WNb4 (C2/m)
functional: HSE06
theoretical band gap: 0.00 eV

YAlCl6 (C2)
functional: MACE-MPA-0+D3(BJ) (machine-learned potential)
formation energy: -2.11 eV/atom